First-principles data

Q: What does r2SCAN molecular dynamics give for one impact of a neutral 25 eV Ar atom on Mo(110), with half a layer of O in threefold hollows (2×1) (incident along the normal, on a line that passes 0.72 Å from O 1.1 Å above the top and 0.97 Å from Mo 0.1 Å below the top, slab at 0 K, depths below the host's highest atom, negative above it) (remark: one trajectory, not a mean)?
A: The projectile depth at 46.3 fs is -1.61 Å, the projectile depth at 60.9 fs is -2.12 Å, the projectile depth at 74.8 fs is -2.66 Å, the projectile depth at 88.6 fs is -3.22 Å and the projectile depth at 102.4 fs is -3.77 Å.

Q: What does r2SCAN molecular dynamics give for one impact of a neutral 14 eV Ar atom on graphite(0001) (incident at 45° from the normal, on a line that passes 1.42 Å from C at the top and 0.43 Å from C at the top, slab at 0 K, depths below the host's highest atom, negative above it) (remark: one trajectory, not a mean)?
A: The projectile depth at 47.4 fs is -1.66 Å, the projectile depth at 59.7 fs is -1.86 Å, the projectile depth at 71.8 fs is -2.15 Å, the projectile depth at 83.9 fs is -2.48 Å, the projectile depth at 107.9 fs is -3.15 Å and the projectile depth at 119.9 fs is -3.49 Å.

Task: estimate the r2SCAN molecular dynamics result for one impact of a neutral 25 eV Cl atom on adsorbate-free Ru(0001) (incident along the normal, aimed at a point 0.1 Å from the highest Ru atom, on a line that passes 0.10 Å from Ru at the top and 1.48 Å from Ru 2.0 Å below the top, slab at 0 K, depths below the host's highest atom, negative above it) (remark: one trajectory, not a mean).
Answer: projectile depth at 0.7 fs -3.41 Å, projectile depth at 5.9 fs -2.78 Å, projectile depth at 11 fs -2.15 Å, projectile depth at 16.4 fs -1.53 Å, projectile depth at 19.6 fs -1.32 Å and projectile depth at 29.2 fs -1.70 Å

Task: estimate the r2SCAN molecular dynamics result for one impact of a neutral 35 eV Ar atom on Si(100)-(2×1), with one Cl on each dimer atom (incident along the normal, aimed at a point 0.1 Å from the highest atom, which is Cl, on a line that passes 0.10 Å from Cl 1.9 Å above the top and 0.67 Å from Si at the top, slab at 0 K, depths below the host's highest atom, negative above it) (remark: one trajectory, not a mean).
Answer: projectile depth at 1 fs -5.61 Å, projectile depth at 6 fs -4.96 Å, projectile depth at 11 fs -4.31 Å, projectile depth at 16.2 fs -3.67 Å, projectile depth at 21.4 fs -3.18 Å and projectile depth at 26 fs -2.99 Å

Q: What does r2SCAN molecular dynamics give for one impact of a neutral 35 eV Ar atom on adsorbate-free MgO(100) (incident along the normal, on a line that passes 1.09 Å from O at the top and 1.11 Å from Mg at the top, slab at 0 K, depths below the host's highest atom, negative above it) (remark: one trajectory, not a mean)?
A: The projectile depth at 28 fs is -0.71 Å, the projectile depth at 42.1 fs is -0.11 Å, the projectile depth at 113 fs is -0.11 Å, the projectile depth at 141.8 fs is -1.27 Å, the projectile depth at 176.4 fs is -3.18 Å and the projectile depth at 198.3 fs is -4.46 Å.

Q: What does r2SCAN molecular dynamics give for one impact of a neutral 4 eV Xe atom on bare Pt(111) (incident at 45° from the normal, on a line that passes 1.53 Å from Pt at the top and 1.54 Å from Pt at the top, slab at 0 K, depths below the host's highest atom, negative above it) (remark: one trajectory, not a mean)?
A: The projectile depth at 148.3 fs is -2.07 Å, the projectile depth at 172.3 fs is -2.06 Å, the projectile depth at 244.3 fs is -2.61 Å, the projectile depth at 316.3 fs is -3.38 Å, the projectile depth at 352.3 fs is -3.78 Å and the projectile depth at 424.3 fs is -4.54 Å.

Task: estimate the r2SCAN molecular dynamics result for one impact of a neutral 5 eV H atom on fluorinated (-111) facet of m-HfO2 carrying 18.3 F per nm² (incident along the normal, aimed at a point 0.1 Å from the highest Hf atom, on a line that passes 0.54 Å from F 1.8 Å above the top and 0.10 Å from Hf at the top, slab at 0 K, depths below the host's highest atom, negative above it) (remark: one trajectory, not a mean).
Answer: projectile depth at 0.3 fs -4.54 Å, projectile depth at 2.3 fs -3.91 Å, projectile depth at 4.4 fs -3.28 Å, projectile depth at 6.6 fs -2.66 Å, projectile depth at 8.4 fs -2.22 Å and projectile depth at 9.3 fs -2.10 Å

Task: estimate the r2SCAN molecular dynamics result for one impact of a neutral 25 eV He atom on bare W(100) (incident along the normal, on a line that passes 1.18 Å from W at the top and 1.37 Å from W 1.5 Å below the top, slab at 0 K, depths below the host's highest atom, negative above it) (remark: one trajectory, not a mean).
Answer: projectile depth at 0.4 fs -3.27 Å, projectile depth at 2.2 fs -2.62 Å, projectile depth at 4.1 fs -1.97 Å, projectile depth at 6 fs -1.32 Å, projectile depth at 8 fs -0.68 Å and projectile depth at 10.1 fs -0.06 Å

Q: What does r2SCAN molecular dynamics give for one impact of a neutral 15 eV Ar atom on monolayer of MoS2 (incident along the normal, aimed at a point 0.1 Å from the highest atom, which is S, on a line that passes 0.10 Å from S at the top and 1.73 Å from Mo 1.6 Å below the top, slab at 0 K, depths below the host's highest atom, negative above it) (remark: one trajectory, not a mean)?
A: The projectile depth at 94.8 fs is -1.83 Å, the projectile depth at 124.6 fs is -2.50 Å and the projectile depth at 150 fs is -3.11 Å.

Task: estimate the r2SCAN molecular dynamics result for one impact of a neutral 15 eV Ar atom on bare Cu(111) (incident along the normal, aimed at a point 0.1 Å from the highest Cu atom, on a line that passes 0.10 Å from Cu at the top and 1.36 Å from Cu 2.1 Å below the top, slab at 0 K, depths below the host's highest atom, negative above it) (remark: one trajectory, not a mean).
Answer: projectile depth at 1.3 fs -3.99 Å, projectile depth at 8.9 fs -3.34 Å, projectile depth at 16.6 fs -2.69 Å, projectile depth at 24.4 fs -2.04 Å, projectile depth at 35.1 fs -1.37 Å and projectile depth at 60.2 fs -1.88 Å

Q: What does r2SCAN molecular dynamics give for one impact of a neutral 15 eV Ar atom on rearranged form of amorphous SiO2 with F (incident along the normal, on a line that passes 0.56 Å from F 1.4 Å below the top and 0.92 Å from Si 2.3 Å below the top, slab at 0 K, depths below the host's highest atom, negative above it) (remark: one trajectory, not a mean; a learned potential made the glass)?
A: The projectile depth at 72.4 fs is 1.03 Å, the projectile depth at 98.1 fs is 1.11 Å, the projectile depth at 218.1 fs is 0.27 Å, the projectile depth at 344.1 fs is -0.95 Å, the projectile depth at 470.1 fs is -2.21 Å and the projectile depth at 596.1 fs is -3.60 Å.

Task: estimate the r2SCAN molecular dynamics result for one impact of a neutral 50 eV Ar atom on amorphous Si3N4 with NH2 and NH (rearranged configuration) (incident along the normal, on a line that passes 1.12 Å from N 4.2 Å below the top and 0.41 Å from Si 5.2 Å below the top, slab at 0 K, depths below the host's highest atom, negative above it) (remark: one trajectory, not a mean; a learned potential made the glass).
Answer: projectile depth at 380.1 fs -0.84 Å